Simulation summary

According to r²SCAN, intermetallic TiPd2Cu in P4/mmm has a minimum palladium–copper bond distance d_min of 2.65 Å and a minimum titanium–palladium bond distance d_min of 2.68 Å.